First-principles data

formula, theory, remark, high-frequency relative permittivity (ε∞), εs
amorphous La50Hf36Bi14 oxide, r2SCAN+rVV10, a learned potential made the glass, 4.39, 24.8
a-Ta-Ge-O (cation ratio Ta:Ge = 74:26), r2SCAN+rVV10, a learned potential made the glass, 3.97, 15.2